DFT results

Task: estimate the rev-vdW-DF2 result for Ir(C2H4)2(O2C5H7) adsorbed on O-precovered Ir(211) at 7.7 O nm⁻² (1.82 nm² cell, acac: acetylacetonate).
Answer: shortest iridium-iridium bond from adsorbate to surface 2.70 Å, max. Ir-C bond length (adsorbate) 2.21 Å, maximum C–C bond distance in the adsorbate 1.50 Å, max. Ir-O bond length (adsorbate) 2.13 Å and max. C-O bond length (adsorbate) 1.30 Å